V6PtGa5 (space group Immm) was studied in r²SCAN (remark: With all its spins parallel, the crystal lies 138 meV per spin above this order in r2SCAN, which is far less than in the model. So its spins don't follow the model, and none of these values can be relied on), where its Neel temperature equals 1390 K, its mean field temperature equals 1900 K, its Curie Weiss temperature equals -1700 K, its magnon bandwidth equals 672 meV, its fastest magnon speed equals 190 km/s and its slowest magnon speed equals 140 km/s. Ga2In6Sr (space group P4/mmm, no. 123) was studied in r²SCAN, where its bulk modulus equals 43 GPa. MoTaMgO6 (space group P42nm, no. 102) was studied in r2SCAN+U, where its magnetisation equals 0.12 T. Within r²SCAN, Zr4C3N (space group R-3m) is found to have a mean Bader basin volume (Zr) of 11.5 Å³, a mean Bader basin volume (C) of 14.5 Å³ and a mean Bader basin volume (N) of 13.5 Å³. Within r2SCAN+rVV10, TlLiIBr (space group P63mc, no. 186) is found to have a nearest neighbours (Li–Br) of 2.45 Å, a nearest neighbours (Li–I) of 2.81 Å and a nearest neighbours (Tl–Br) of 3.14 Å. Within r²SCAN, ZnNi4Nb (space group F-43m, no. 216) is found to have an absorption of a small sphere in water (400 to 700 nm) of 13 μm²/μm³ and an absorption of a small sphere in water (700 to 1350 nm) of 3.8 μm²/μm³. Cu2CaKCl6 (space group P-1, no. 2) was studied in r2SCAN+U+rVV10, where its site moments (Cu) equals 0.33 μB. Within r2SCAN+rVV10, YLa2Te4 (space group I-42d, no. 122) is found to have an electrons per atom (filled shells, La 5d) of 2.1, an electrons per atom (filled shells, La 4f) of 0.2, a band centre from the Fermi level (filled shells, La 4f) of -2.50 eV, an electrons per atom (filled shells, Y 4d) of 1.9, an electrons per atom (filled shells, Te 5s) of 1.7 and a band centre from the Fermi level (filled shells, Te 5s) of -12.33 eV.